{"compound": "Cr₂Cu₄Al₅In₃", "space_group": "#5", "method": "PBEsol", "average of the 10 shortest interatomic distances from the Cr site [angstrom]": 2.698}